{"compound": "Ba3Ru(CN)3", "space_group": "No. 176", "system": "Mössbauer hyperfine parameters of 99Ru", "method": "r²SCAN", "isomer shift (IS) at the Ru site relative to Ru metal [mm/s]": -0.04, "electric quadrupole interaction parameter eQV_zz for ruthenium [mm/s]": 2.10, "principal component of the electric field gradient at the ruthenium site [×10²¹ V/m²]": 27.1, "EFG asymmetry parameter η at the Ru site": 0.00}
{"compound": "TiNiGe2", "space_group": "No. 129", "method": "r²SCAN", "3d-projected local density of states at the Fermi level per eV per titanium atom": 1.26, "3d-projected local density of states at the Fermi level per eV per nickel atom": 0.62, "4s-projected local density of states at the Fermi level per eV per germanium atom": 0.029, "4p-projected local density of states at the Fermi level per eV per germanium atom": 0.24}
{"compound": "NaFeTiTe3", "space_group": "P-1", "method": "r²SCAN shifted to the HSE06 gap", "calculated E_onset − E_g [eV]": 0.03, "direct-transition absorption onset at α = 10 × 10⁴ cm⁻¹ [eV]": 0.86, "direct-transition absorption coefficient α(589 nm) [per μm]": 34, "ideal solar cell efficiency for a 0.5 μm thick absorber with direct absorption only [%]": 23.4}
{"compound": "Ba3SrRu2O9", "space_group": "No. 164", "method": "r²SCAN", "electron effective mass m* [m_0]": 2.20}
{"compound": "MgIrSi", "space_group": "No. 62", "method": "r²SCAN", "d_NN(Ir–Si) [Å]": 2.39, "d_NN(Mg–Si) [Å]": 2.75}
{"compound": "Na8Sn4O11", "space_group": "P1", "system": "119Sn Mössbauer spectrum", "method": "r²SCAN", "site-averaged isomer shift δ_IS (CaSnO3 or SnO2 reference) [mm/s]": 0.60}
{"compound": "CsTlPb", "space_group": "Cm", "method": "r²SCAN", "formation energy from the elements [eV/atom]": -0.26}
{"compound": "LiV2I6", "space_group": "No. 5", "method": "r²SCAN+U+rVV10", "average Bader volume per Li atom [Å³]": 4.0, "average Bader volume per V atom [Å³]": 12.4, "average Bader volume per I atom [Å³]": 43.8}